DFT results

Al1 Ba1 F1 O4 Sr2 (No. 140), Ge-on-Al substitution, 1 of 4 replaced
functional: r2SCAN+D3(BJ)-ATM
net spin moment of the cell: 1 μB
largest spin moment on one atom: 0.152 μB

ferroelectric lithium metaniobate, Pt-on-Li substitution, 1 of 14 replaced
functional: DFT-r2SCAN
net spin moment of the cell: 1 μB
largest spin moment on one atom: 0.737 μB

beta-cristobalite silicon(IV) oxide (No. 122), Zn-on-Si substitution, 1 of 8 replaced
functional: DFT-PBEsol
net spin moment of the cell: 2 μB
largest spin moment on one atom: 0.310 μB

epsilon-indium(II) selenide, Fe-on-Se substitution (site 1 of 2), 1 of 16 replaced
functional: EV93
net spin moment of the cell: 2.004 μB
largest spin moment on one atom: 2.700 μB

gamma-gallium monoselenide (No. 160), Co-on-Se substitution (site 2 of 2), 1 of 14 replaced
functional: r2SCAN+D3(BJ)
net spin moment of the cell: 1 μB
largest spin moment on one atom: 1.558 μB

CrAsSe (Pca21), neutral Cr-on-Se antisite, 24-atom cell
functional: DFT (LDA)
remark: doubtful
net spin moment of the cell: 20.06 μB
largest spin moment on one atom: 3.522 μB

Nb1 O4 V1 (No. 13), F-on-O substitution (next to 2 Nb and 1 V), 1 of 16 replaced
functional: r2SCAN+rVV10
net spin moment of the cell: 9 μB
largest spin moment on one atom: 2.006 μB

NaSrLaF6 (P3), O substituting for F (next to 8 F, 1 La, 1 Na and 2 Sr), 8.33% O
functional: DFT-PBEsol
net spin moment of the cell: 1 μB
largest spin moment on one atom: 0.873 μB